Formula & Symmetry & experiment & Method & Unit cell dimension a [Å] & Unit cell dimension c [Å] \\
\hline
Cu2Sb & P4/nmm & a = 4, c = 6.1 Å (Cu2Sb type) & BEEF-vdW & 4.069 & 6.226 \\